Computed values

| Compound | Symmetry | Theory | Result |
|---|---|---|---|
| Mg4PdGa | I422 | DFT-r2SCAN | bulk modulus B0 64 GPa |
| RbK2Mg3H9 | R-3m | r2SCAN shifted to the HSE06 gap | n∞ 1.72; ε∞ 2.96; index of refraction at 589 nm 1.76; birefringence in the long-wavelength limit 0.017; birefringence at 589 nm 0.020; Abbe number 25 |
| C7H3Cl2N | C2/m | r2SCAN+rVV10 shifted to the HSE06 gap | n∞ 1.85; ε∞ 3.42; index of refraction at 589 nm 1.91; birefringence in the long-wavelength limit 0.465; birefringence at 589 nm 0.525; Abbe number 20 |
| Pd7AuTe2 | I4/mmm | DFT-r2SCAN | Im ε_inter at ħω = 0.5 eV 89; Im ε_inter at ħω = 0.75 eV 38; Im ε_inter at ħω = 1 eV 32; Im ε_inter at ħω = 1.25 eV 25; Im ε_inter at ħω = 1.5 eV 22; Im ε_inter at ħω = 2 eV 21 |
| Zr4GeAs | P4/mcc | DFT-r2SCAN | bulk resistivity times mean free path along the axis where the product is largest 61.3 ×10⁻¹⁶ Ω m² |
| Ce3GaBr3 | Pm-3m | r2SCAN+rVV10 | ħω_p 1.76 eV; rms electron group velocity at EF 2.69 ×10⁵ m/s; electrical resistivity times electron MFP 47.2 ×10⁻¹⁶ Ω m² |
| MnAg3Au4 | I4/mmm | DFT-r2SCAN | Im ε_inter at ħω = 0.5 eV 27; Im ε_inter at ħω = 0.75 eV 22; Im ε_inter at ħω = 1 eV 30; Im ε_inter at ħω = 1.25 eV 20; Im ε_inter at ħω = 1.5 eV 11; Im ε_inter at ħω = 2 eV 6.9 |
| AgAuF6 | R-3 | DFT-HSE06 | calculated energy gap 1.4 eV |
| C20H24Cd2Cl4N2O4 | P-1 | r2SCAN+rVV10 | number of 2p electrons per nitrogen atom in filled states 3.2; occupied N 2p band centre relative to the VBM -7.67 eV; number of 1s electrons per hydrogen atom in filled states 0.6; occupied H 1s band centre relative to the VBM -5.93 eV; number of 4d electrons per cadmium atom in filled states 10; occupied Cd 4d band centre relative to the VBM -7.24 eV |
| TaSeS | P-3m1 | r2SCAN+rVV10 | bare conduction-electron plasma energy Ep 2.02 eV; unscreened plasma energy (minimum over polarisation directions) 0.81 eV; energy of the lowest-lying plasmon 0.71 eV; width of the transparent window on the high-energy side of the plasmon 0.54 eV; total solar absorptance of an opaque surface 70 %; T_vis of a 10 nm film 56 % |
| La4IrAsS2 | P2/m | r2SCAN+rVV10 | ħω_p 2.36 eV; rms electron group velocity at EF 2.80 ×10⁵ m/s; electrical resistivity times electron MFP 26.6 ×10⁻¹⁶ Ω m²; minimum plasma frequency 1.94 eV; maximum plasma frequency 2.77 eV; figure of merit ρλ along the optimal transport axis 19.8 ×10⁻¹⁶ Ω m² |
| MnH10As4O16 | P-1 | r2SCAN+U+rVV10 | number of 4p electrons per arsenic atom in filled states 1.2; occupied As 4p band centre relative to the VBM -6.64 eV; number of 2p electrons per oxygen atom in filled states 5.0; occupied O 2p band centre relative to the VBM -4.42 eV |